With ωB97M-V/C-PCM//B3LYP-D4, we obtain for the aqueous cleavage of the Sc-O bond of Sc(OH)F(H2O)-OSc(OH)2(H2O) (a cluster model of Sc2O3) by OH⁻ (3 further explicit waters, etchant at 1 mol/L, hydrolysis) (remark: this method missed its lab check; the change with temperature is unreliable; the metal has fewer neighbors than in many solids, so may react far more easily than its film; the metal may hold too few waters; ωB97M-V's barriers on metals are below measured ones; forms with a further bridge, which can be much lower, were left out) a log10 of the reaction rate per bond in 1/s from the Eyring equation at 80 °C with 1 M etchant of 5.5.
With LC-ωPBE-D3(BJ)/SMD//B3LYP-D4, we obtain for the aqueous cleavage of the Si-N bond of Si(NH2)F2-NH2 (a cluster model of silicon nitride) by water (helped by H3PO4) (3 further explicit waters, etchant at 1 mol/L, associative path) (remark: this method missed its lab check; the change with temperature is unreliable; ωB97M-V's Si-N barriers are far below those from measured etch rates) a log10 of the reaction rate per bond in 1/s from the Eyring equation at 80 °C with 1 M etchant of 2.5 and a log10 of the reaction rate per bond in 1/s from the Eyring equation at 160 °C with 1 M etchant of 4.7.